Simulation summary

a free-standing (110) film of 8 cation layers cut from monoclinic (P21/c) ZrO2, with 3 × (O added as a peroxide) on each face per 39 Å² cell / one-shot HSE06 on r2SCAN+rVV10 orbitals and geometries (remark: not checked against measurements) / surface energy γ (mean of both faces, relative to the crystal and free O2 at 0 K) 2.22 J m-2 / E_rel w.r.t. monoclinic P21/c bulk and O2(g) at 0 K 667.7 meV per cation / adsorption energy per O atom as peroxide, relative to the bare film and O2 (negative if favorable) 0.680 eV / ΔIP vs. bare film (bulk VBM reference, mean of both surfaces) 1.81 eV
freestanding (010)-oriented Hf0.5Zr0.5O2 thin film 6 cation layers thick, cut from the ferroelectric orthorhombic Pca2_1 phase, spontaneous polarization along c, Hf/Zr/Hf/Zr plane sequence, top and bottom surfaces each with 2 HF added per 27 Å² / LDA on r2SCAN+rVV10 geometries (remark: not checked against measurements) / surface energy γ (mean of both faces, relative to the crystal and free HF at 0 K) -1.06 J m-2 / E_rel w.r.t. monoclinic P21/c bulk and HF(g) at 0 K -249.2 meV per cation / ΔE_bulk of the parent phase relative to the m-phase (P21/c) 43.3 meV per cation / mean HF uptake energy per molecule, relative to the adsorbate-free film (negative if downhill) -2.556 eV
Rh2Si (Pnma), (010)-oriented surface, axes: 5.5 × 3.9 × 7.4 Å / r2SCAN+rVV10//rev-vdW-DF2 (remark: not checked against measurements) / surface energy γ 2.55 J m-2
freestanding (010)-oriented HfO2 thin film 6 cation layers thick, cut from the ferroelectric orthorhombic Pca2_1 phase, P ∥ c, 2 NH3(ads) per face, 26 Å² cell / one-shot HSE06 on r2SCAN+rVV10 orbitals and geometries (remark: not checked against measurements) / surface energy γ (mean of both faces, relative to the crystal and free NH3 at 0 K) 0.80 J m-2 / E_rel w.r.t. monoclinic P21/c bulk and NH3(g) at 0 K 289.7 meV per cation / ΔE_bulk of the parent phase relative to the m-phase (P21/c) 71.9 meV per cation / mean NH3 uptake energy per molecule, relative to the adsorbate-free film (negative if downhill) -0.935 eV
free-standing rutile (P42/mnm) TiO2(101) slab with 3 cation layers, nothing adsorbed on either face / LDA on r2SCAN+rVV10 geometries (remark: not checked against measurements) / surface energy γ (mean of both faces) 1.50 J m-2 / absolute vacuum-level difference between the two surfaces 0.00 eV
a free-standing (0001) film of 6 cation layers cut from α (corundum, R-3c) Ga2O3, indexed on a 5.0 × 5.0 × 13.4 Å cell, bare / LDA on r2SCAN+rVV10 geometries (remark: not checked against measurements) / surface energy γ (mean of both faces) 1.29 J m-2 / energy relative to the bulk β (C2/m) phase 284.1 meV per cation / energy of the crystal that it was cut from relative to the bulk β (C2/m) phase -6.1 meV per cation / absolute vacuum-level difference between the two surfaces 0.01 eV
freestanding (010)-oriented film of θ-phase Al2O3 (C2/m, 12 cation layers thick), Miller indices referred to a 11.8 × 2.9 × 5.6 Å cell, clean surface / LDA on r2SCAN+rVV10 geometries (remark: not checked against measurements) / surface energy γ (mean of both faces) 2.19 J m-2 / energy relative to the bulk α (corundum, R-3c) phase 492.4 meV per cation / energy of the crystal that it was cut from relative to the bulk α (corundum, R-3c) phase 127.8 meV per cation / absolute vacuum-level difference between the two surfaces 0.13 eV
freestanding (10-10)-oriented film of wurtzite ZnO (P63mc, 6 cation layers thick), 2×1 cell of area 34 Å², 2 O on each side replaced one-for-one with NH / one-shot HSE06 on r2SCAN+rVV10 orbitals and geometries (remark: not checked against measurements; unsure, as the film's gap is nearly or fully closed in r2SCAN+rVV10) / surface energy γ (mean of both faces, relative to the crystal and free NH3 and H2O at 0 K) 1.45 J m-2 / energy relative to the bulk wurtzite (P63mc) phase and free NH3 and H2O at 0 K 254.1 meV per cation / E_sub per O replaced by NH (referenced to the clean slab, NH3 consumed, H2O formed, negative if favored) 0.467 eV